DFT results

At the r2SCAN+U level, the point defect Mg_i in tetragonal Mn2CeGe4O12 in #125 (remark: with one Mn atom pushed out of its site, may include the filling of a band, with the framework broken) shows a binding energy (BE) of one additional Mg atom of 3.68 eV.
According to r2SCAN, the point defect Mg_i in gadolinium aluminum garnet (Al5Gd3O12) (remark: with the framework broken) has a binding energy (BE) of one additional Mg atom of -5.03 eV.
According to r2SCAN, the point defect Mg_i in rhombohedral TaAgO3 in #167 (remark: may include the filling of a band) has a binding energy (BE) of one additional Mg atom of -0.78 eV and an intercalation voltage for one added Mg atom of -0.39 V.
At the r2SCAN level, interstitial Mg in Nb3Si in I-4 shows a binding energy (BE) of one additional Mg atom of -4.11 eV, an intercalation voltage for one added Mg atom of -2.06 V, an effective volume of one added magnesium atom of 18.1 Å³ and a net spin moment change of the simulation cell after inserting one magnesium atom of 0.00 Bohr magnetons.
At the r2SCAN level, the point defect Mg_i in cubic Zr3YN4 in #221 (remark: sensitive to the k-mesh) shows a binding energy (BE) of one additional Mg atom of -7.68 eV and an intercalation voltage for one added Mg atom of -3.84 V.
According to r2SCAN+rVV10, interstitial Mg in In4As3P in Pmm2 (remark: may include the filling of a band) has a binding energy (BE) of one additional Mg atom of -1.63 eV and an intercalation voltage for one added Mg atom of -0.81 V.
At the r2SCAN level, interstitial Mg in ScIrO4 in P21/c (remark: may include the filling of a band) shows a binding energy (BE) of one additional Mg atom of 3.63 eV and an intercalation voltage for one added Mg atom of 1.81 V.
At the r2SCAN level, the point defect Mg_i in orthorhombic HfSc4N5 in #71 shows a binding energy (BE) of one additional Mg atom of -7.01 eV, an intercalation voltage for one added Mg atom of -3.51 V, an effective volume of one added magnesium atom of 16.0 Å³ and a net spin moment change of the simulation cell after inserting one magnesium atom of 0.00 Bohr magnetons.